DFT results

| Crystal | Case | Theory | Remark | Activation barrier relative to the adsorbed reactant [eV] | Transition-state energy relative to the gas-phase reactant [eV] | ETS(covered) − ETS(clean), both relative to the gas phase [eV] |
|---|---|---|---|---|---|---|
| Rh(CH2CHCH2)(CO)2* → Rh(CH2CHCH)(CO)2* + H* on Rh(111) already carrying 6.0 × 10¹⁴ NH/cm² | 1.01 nm² surface supercell | r2SCAN+rVV10//rev-vdW-DF2 | the same calculation in rev-vdW-DF2 missed its lab check on clean surfaces' barriers; the layer rearranges into a higher form than its reference, and a lower one may exist; the slab's lower magnetic state isn't used | 0.92 | -1.94 | 1.27 |